Computed values

the gas-phase reaction Al(C2H5)2Cl → AlH(C2H5)Cl + C2H4 / PBE0-D3(BJ) (remark: the same calculation in ωB97M-V missed its lab check) / ΔrH(298 K): 138.9 kJ/mol / reaction entropy at 298 K and 1 bar: 151 J/(mol K)
gas-phase silylation reaction SiH₂Cl₂ + Si₂Cl₆ → SiH₂ClSiCl₃ + SiCl₄ / PW6B95-D3(BJ)//ωB97X-D3(BJ) (remark: not checked against measurements) / ΔrH(298 K): 7.2 kJ/mol
gas-phase reaction between MoO₂F₂ and CH₃ yielding MoO₂F and CH₃F by abstraction / CCSD(T)//ωB97X-D3(BJ) (remark: the same calculation in ωB97M-V missed its lab check on transition metals' reaction enthalpies) / ΔrH(298 K): 84.9 kJ/mol
gas-phase reaction SiCl3CH2CHCH2 → CH2CHCH2 + SiCl3 / optB88-vdW//PBE0-D3(BJ) (remark: not checked against measurements) / ΔrH(298 K): 287.1 kJ/mol
gas-phase reaction CH3CH2OH + Si(O)(OSiH3)3 → CH3CHOH + Si(OH)(OSiH3)3, second reactant: a molecular model of a non-bridging oxygen, which is an Si-O radical; surface modeled: silica / PW6B95-D3(BJ)//ωB97X-D3(BJ) (remark: not checked against measurements) / ΔrH(298 K): -114.1 kJ/mol
gas-phase reaction GeCl4 + H2S → GeCl3(SH) + HCl / r2SCAN-D4//PBE0-D3(BJ) (remark: not checked against measurements) / ΔH_rxn at 298 K: 13.9 kJ/mol
the gas-phase reaction Mo(N(CH3)2)4 → Mo(N(CH3)2)3 + N(CH3)2 / optB88-vdW//PBE0-D3(BJ) (remark: not checked against measurements) / ΔrH(298 K): 311.8 kJ/mol
gas-phase reaction Al(CH3CH(CH2)CH3)2(iPr-amd) → Al(CH3CH(CH2)CH3)2 + iPr-amd, iPr-amd: N,N'-diisopropylacetamidinate / PBE0-D3(BJ) (remark: not checked against measurements) / ΔrH(298 K): 495.8 kJ/mol / reaction entropy at 298 K and 1 bar: 225 J/(mol K)
gas-phase reaction CH3C(CH2)OH → CH2C(CH2)OH + H / PBE0-D3(BJ) (remark: not checked against measurements) / ΔrH(298 K): 361.3 kJ/mol / reaction entropy at 298 K and 1 bar: 116 J/(mol K)
the gas-phase reaction GaH2(NEt2) → GaH + HNEt2 / ωB97M-V//PBE0-D3(BJ) (remark: not checked against measurements) / ΔH_rxn at 298 K: 103.5 kJ/mol / reaction Gibbs energy, ΔrG, at T = 298 K and p = 1 bar: 60 kJ/mol / reaction Gibbs energy, ΔrG, at T = 500 K and p = 1 bar: 30 kJ/mol / reaction Gibbs energy, ΔrG, at T = 700 K and p = 1 bar: 1 kJ/mol
gas-phase reaction Al(vinyl)Cl2 → AlHCl2 + C2H2 / ωB97M-V//PBE0-D3(BJ) (remark: not checked against measurements) / ΔH_rxn at 298 K: 188.5 kJ/mol / reaction Gibbs energy, ΔrG, at T = 298 K and p = 1 bar: 148 kJ/mol / reaction Gibbs energy, ΔrG, at T = 500 K and p = 1 bar: 119 kJ/mol / reaction Gibbs energy, ΔrG, at T = 700 K and p = 1 bar: 90 kJ/mol
the gas-phase oxidative addition Rh(C2H4)(acac) + NH3 → RhH(C2H4)(acac)(NH2), acac: acetylacetonate / PBE0-D3(BJ)//ωB97X-D3(BJ) (remark: the same calculation in ωB97M-V missed its lab check on transition metals' reaction enthalpies) / ΔrH(298 K): -21.8 kJ/mol
the gas-phase ligand exchange PtCl2(CO)2 + Si2H6 → PtHCl(CO)2 + SiH3SiH2Cl / r2SCAN-D4//ωB97X-D3(BJ) (remark: not checked against measurements) / ΔrH(298 K): -55.4 kJ/mol
gas-phase reaction Ru(CH2CHCHCH2)(CO)3 → Ru(CH2CHCHCH2)(CO)2 + CO / RPBE//PBE0-D3(BJ) (remark: the same calculation in ωB97M-V missed its lab check) / ΔrH(298 K): 145.2 kJ/mol
bimolecular gas-phase exchange NbCl₅ + AlH₃ → NbHCl₄ + AlH₂Cl / r2SCAN-D4//ωB97X-D3(BJ) (remark: not checked against measurements) / ΔrH(298 K): -53.4 kJ/mol
bimolecular gas-phase exchange SiH₂Cl₂ + Zn(C₂H₅)₂ → SiH₂ClCH₂CH₃ + Zn(C₂H₅)Cl / r2SCAN-D4//ωB97X-D3(BJ) (remark: not checked against measurements) / ΔrH(298 K): -82.0 kJ/mol